When neutral antisite Ag on the Pd sublattice in Ag₄PdSr (F-43m) (24-atom cell, from the pure elements) is calculated with r2SCAN, the defect formation energy is 0.05 eV.